Calculated properties

Crystal  Space group  System  Functional  Near-Fermi-level density of states (DOS, window half-width ≈ 0.4 eV) [states/eV per atom]
AgAl$_4$Pt$_3$Sr$_2$  P-4m2, tetragonal  substitutional calcium on the strontium site, 1 of 8 replaced  WC  0.530
Ta3AlC2  P63/mmc  Mg substituting for Al, 25% Mg  DFT-LDA  0.298
AlGeSc  P4/nmm, tetragonal  neutral native scandium interstitial, 24-site supercell  HSE06 hybrid DFT  0.408
Ni$_2$Si$_2$Zr  I4/mmm, tetragonal  substitutional gold on the nickel site, 1 of 10 replaced  r2SCAN+rVV10  0.535
ordered Sn$_{0.25}$Ge$_{0.625}$Si$_{0.125}$  Pm, monoclinic  substitutional arsenic on the tin site (next to 2 Ge and 2 Si), dopant: As, 25%  TM  0.217
In$_4$Ni$_2$Sc$_3$  P-6, hexagonal  substitutional lead on the indium site (11-fold site), 1 of 12 replaced  r2SCAN+rVV10+SOC  0.364
In$_3$O$_2$Sr$_9$  P-3m1, trigonal  neutral indium vacancy defect (site 1 of 2), 28-site supercell  HSE12  0.580
CaY2HfP4  P2/m  neutral Y vacancy (site 2 of 2), 32-atom cell  rev-vdW-DF2  0.375